PBE0-D3(BJ)/SMD//B3LYP-D4 predicts that hydrolysis by water of the Si-Si bond of SiH3-SiH3 in aqueous solution (cluster model of silicon) (direct path (no adduct), 1 extra explicit water, pure water) (remark: this method missed its lab check) has a complexation free energy at 25 °C (reactant complex minus separated reactants) of 19.4 kJ/mol, a TS Gibbs energy relative to the separated reactants at 25 °C (Si-O formation, Si-Si rupture, H transfer) of 152.2 kJ/mol and a Gibbs free energy of the product complex relative to the separated reactants at 25 °C of -39.4 kJ/mol.
r²SCAN+rVV10 predicts that the β-Si3N4(10-10) surface bearing 4.5 NH2 and 4.5 NH per nm², with adsorbed CO (non-dissociative adsorption, θ = 0.76 nm⁻²) has a nearest nonbonded approach of adsorbate C to surface H of 2.48 Å and a largest change in C-O bond length on adsorption of 0.001 Å.
r²SCAN+rVV10 gives the ligand transfer F* + Al(CH3)2(OCH3) → OCH3* + AlF(CH3)2, which hands OCH3 to a top Zr atom (originally bonded to 6 F) on β-ZrF4 (100) facet (surface unit cell of 1.54 nm²) (remark: this method missed its lab check on barriers; a higher saddle may lie on the way; a lower path may exist) an activation barrier relative to the adsorbed state of 0.38 eV, an ETS − E_separated reactants of -2.09 eV and an energy barrier of the back reaction from the adsorbed products of 0.44 eV.
r²SCAN with a full core hole predicts that an O atom (neighbours Zn at 1.98 Å (which has 4 O), In at 2.11 Å (5 O), In at 2.16 Å (5 O), In at 2.22 Å (5 O)) in amorphous In-Zn oxide (In:Zn = 2:1) (defect-free, quenched sample 4, 1 eV broadening, energy scale calibrated to ZnO's measured peak) (remark: such values missed their lab check; a learned potential made the glass) has an oxygen K-edge XAS onset (0.25 Mb cross-section threshold) of 532.02 eV, a spectral centroid Ec of the oxygen K-edge absorption in the range 528 to 548 eV of 538.23 eV, a position of the 1st of 2 absorption peaks at the O K edge of 533.5 eV and a hν at the 2nd of 2 O K-edge absorption maxima of 538.4 eV.
optB88-vdW//rev-vdW-DF2 predicts that NiCp(NO) adsorbed on Ni-terminated δ-Ni2Si(100) (axes b < a < c) precovered with 13.4 Si per nm² (1.05 nm² surface supercell) (remark: the same calculation in rev-vdW-DF2 missed its lab check on clean surfaces; an adsorbed state may be short-lived; an adsorbate's ring lies on the surface, and has nearly left its metal; it binds differently on the clean surface) has an adsorption energy difference from the bare surface (positive if weaker) of -0.09 eV.
PBEsol ΔSCF on r²SCAN+rVV10 geometries predicts that a C atom (in C10H24N3O3W; bonded to 3 H and N) of the adsorbed product of the step O-W(NtBu)2(NMe2)* + O3 → O-W(NtBu)2(NMeCH2-OOOH)* (earlier: W(NtBu)2(NMe2)2 binds at O-H and loses NMe2 as HNMe2) on silanol-terminated SiO2 (α-cristobalite, (101) face) with 4.9 single ≡Si–OH sites per nm² (θ = 0.61 nm⁻²) (remark: its lab check passed, but had no case like this; the product may have lower forms) has a C 1s core ionization energy (relative to the vacuum level of the surface with no adsorbate, calibrated using one experimental peak) of 291.17 eV.
harmonic transition-state theory on optB88-vdW//rev-vdW-DF2 predicts that the CH2NH* → CH2N* + H* step on the (001) face of Al/Cu-terminated η2-CuAl, indexed with b < c < a (remark: the same calculation in rev-vdW-DF2 missed its lab check on barriers) has a 200 °C forward rate constant, log10(k/s⁻¹) of -3.1, a 300 °C forward rate constant, log10(k/s⁻¹) of 0.1, a 400 °C forward rate constant, log10(k/s⁻¹) of 2.4, a 300 °C reverse rate constant per site at unit coverages, log10(k/s⁻¹) of 2.4 and a log10 of the reactive sticking coefficient at 300 °C of 0.0.
r²SCAN+rVV10 predicts that a single Al adatom at an A-type step on Al(111) with Zn in every other edge site (remark: this method missed its lab check on barriers; the adatom is metastable, as it's lower once it enters or rearranges the surface; the added element's arrangement is assumed) has a migration barrier on the upper terrace, by hopping of 0.030 eV, a step-edge diffusion barrier (hopping along the step's foot) of 0.467 eV, an interlayer diffusion barrier by the exchange (push-out) mechanism, from the upper step edge of 0.000 eV and a ΔEES for the exchange mechanism, ETS(descent) − ETS(terrace) of 0.011 eV.
r2SCAN predicts that Be on Ga's site next to Se on As's site in zinc-blende GaAs (F-43m) (charge 0, C3v symmetry, local vibrational mode: the highest of 2, 2-fold degenerate) has a proportion of the vibrational mode's kinetic energy localised on the beryllium of the defect of 0.93, a fraction of the mode's kinetic energy on an As atom 2.28 Å from the defect's Be (largest fraction among 3 such atoms) of 0.02, a fraction of the mode's kinetic energy on an As atom 2.28 Å from the defect's Be (2nd largest fraction among 3 such atoms) of 0.02 and a mode kinetic energy fraction on As at 2.28 Å from the defect Be atom (3rd highest value among 3 such neighbors) of 0.02.
r²SCAN with half a core hole predicts that the mean spectrum of 8 random O atoms in a-In–Ga–Zn–O with cation ratio In:Ga:Zn = 2:2:1 (pristine, quenched model 5, 1 eV broadening, energies calibrated against the measured ZnO peak) (remark: such values missed their lab check; a learned potential made the glass) has an oxygen K-edge XAS onset (0.25 Mb cross-section threshold) of 531.95 eV, a spectral centroid Ec of the oxygen K-edge absorption in the range 528 to 548 eV of 538.70 eV and a X-ray energy at which the O K-edge absorption has its only peak of 534.9 eV.
ωB97M-V/C-PCM//B3LYP-D4 gives wet-chemical oxidation of the Si-Si bond in the silicon model cluster SiH3-SiH3 by aqueous H2O2 (multistep oxidation in 1 M etchant with 2 extra explicit solvent waters) (remark: this method missed its lab check) a Gibbs free energy of activation ΔG‡ at 25 °C for the greatest climb from the reactants or any previously reached minimum of 127.4 kJ/mol and a log10 of the Eyring rate constant per bond (s⁻¹) at 25 °C and 1 M etchant of -9.5.
optB86b-vdW predicts that the WSSe/WSSe bilayer (AbA BcB, bottom layer S-W-Se, top layer Se-W-S, both read upward) (+4% in-plane biaxial strain, sites labeled bottom to top, uppercase for anions and lowercase for cations) (remark: not checked against measurements) has a potential step ΔV (upper minus lower vacuum) of -53.1 mV, an ω_shear (rigid layers) of 16.0 cm⁻¹, a wavenumber of the rigid-layer breathing mode of 26.9 cm⁻¹, a splitting between the two highest valence bands at K of 64 meV and an atom-averaged electrostatic potential of the upper layer minus that of the lower layer of -52.0 mV.